* orthorhombic Sn2MoReW2 (space group Cmcm, #63): MS-PBEl (remark: doubtful: it includes the strain energy of another functional's geometry) energy of mixing from WMoSn and WReSn in the I4/mmm structure -13.90 meV/atom